Computed values

| Crystal | Space group | Case | Method | Remark | Electronic density of states near the Fermi level (within about 0.4 eV) [states/eV per atom] |
|---|---|---|---|---|---|
| V10MnCuSi4 | I-42m | - | AM05 | doubtful: the average over energy may be far from the value at the Fermi level itself, and can even change the other way | 0.768 |
| Zr₃TaCr₈ | Cm | - | r2SCAN+rVV10 | - | 0.634 |
| ScBiRu2O6 | R3 | Hf substituting for Sc, 1 in 4 | r2SCAN meta-GGA | doubtful: the average over energy may be far from the value at the Fermi level itself, and can even change the other way | 0.569 |
| MgPtPd₄ | Cmmm | - | HSE06 hybrid DFT | - | 0.660 |
| Sr₃Ni₄Cu₄ | I-42m | substitutional Au impurity at the Cu site (AuCu), 1 in 12 | DFT (PBEsol) | - | 0.804 |
| ordered Hf₀.₂Ti₀.₈SeTe | P3m1 | neutral vacant Ti site (VTi) (site 2 of 4), 45-atom cell | r2SCAN+D3(BJ) | - | 0.439 |
| Cu3Au-type TiPt₃ | - | - | HSE12s | - | 0.379 |
| ScRhCu4 | F-43m | Lu substituting for Sc, 1 in 4 | r2SCAN+SOC | - | 0.588 |